Calculated properties

Crystal  System  Theory  Remark  Average length of the stretching bonds [Å]
(101) surface of α-cristobalite SiO$_2$ with 4.9 Q³ silanols/nm²  band of the Si-O stretch of O bonded to Hf and Si (mixed with the Hf-O stretch of O bonded to Hf and Si; one mode per cell) at the reacting site after the step O-HfBr3* + H → O-HfBr2* + HBr (earlier: HfBr4 binds at O-H and loses Br as HBr), cell area 1.6 nm²  rev-vdW-DF2  the product may have lower forms  1.622